Computed values

Ba3P6O6N8 (#147), La_Ba center, site 1a at 0 0 0 by HSE06 => transition level above valence band (+1/-1) 3.52 eV, transition level below conduction band (+1/-1) 2.51 eV, transition level above valence band (-1/-3) 4.02 eV, transition level below conduction band (-1/-3) 2.00 eV
monoclinic HfO2 (P21/c), Sr on Hf's site next to a vacancy of O by r²SCAN => metastable transition level above valence band (+1/0) -0.09 eV
Sr2Cu3O4Br2 (001) surface (#139), outermost layer a half layer of Br, subsurface Sr, from the bulk band edges by HSE06 => electron affinity 4.0 eV
Pb3O4 (100) surface (#55), outermost layer 2 O, subsurface 3 Pb, from the bulk band edges by HSE06 => electron affinity 4.6 eV
Ca7NbSi2N9 (P21/m) by r²SCAN => energy above hull 0.0 meV/atom, cohesive energy 5.26 eV/atom, density 3.46 g/cm³
Sn0.939Si0.061Se2 (P-3m1), random alloy by HSE06 => theoretical band gap 1.2 eV
L10 CoNi (100) surface, outermost layer a half layer of Co, subsurface Ni by r²SCAN => work function 4.5 eV
Ga0.244In0.756Sb (F-43m), random alloy by r2SCAN+rVV10 => volume 33 Å³/atom
MgGaF5 (C2221), interstitial H by r2SCAN with HSE06 band edges => transition level above valence band (+1/-1) 6.51 eV, transition level below conduction band (+1/-1) 1.83 eV
Li4Ta3NbO12 (#146), V_O center, site 9b at 0.05 0.34 0.61 by HSE06 (remark: further charges may be stable) => transition level above valence band (+2/+1) 4.13 eV, transition level below conduction band (+2/+1) 1.06 eV, transition level above valence band (+1/0) 4.51 eV, transition level below conduction band (+1/0) 0.68 eV
Gd3Sc5O12 (Ia-3d), Gd migration by the vacancy mechanism, charge: 3, path: the easiest by HSE06 on a learned potential's paths => migration barrier 2.63 eV
L12 Ni3Pt (Pm-3m), dilute Sc solute by r²SCAN (remark: it replaces Ni) => heat of solution at saturation 1.69 eV, change of volume 7.6 Å³ per solute atom, solute moment -0.1 μB